First-principles data

Formula, Symmetry, System, Functional, Remark, Defect formation energy [eV]
rhombohedral In2Ga2AlAs5, No. 160, "neutral antisite aluminum on the arsenic sublattice (Al_{As}) (next to 1 Al and 3 In), 40-atom cell, chemical potentials of the pure elements", PET-OMat-S (machine-learned potential), -, 2.24
monoclinic Mg4ZnS5, No. 12, "neutral vacant magnesium site (Va_{Mg}) (site 1 of 2), 30-atom cell, chemical potentials of the pure elements", PBE+D3(BJ), doubtful: it includes the strain energy of another functional's geometry, 5.56
rhombohedral TaSiC2, No. 160, "neutral vacant tantalum site (Va_{Ta}), 28-atom cell, chemical potentials of the pure elements", LDA, doubtful: it includes the strain energy of another functional's geometry, 4.00
tetragonal Ge2Si, No. 119, "neutral copper interstitial (Cu_{i}), 30-atom cell, Si-rich growth conditions", PBEsol, doubtful: it includes the strain energy of another functional's geometry, 1.33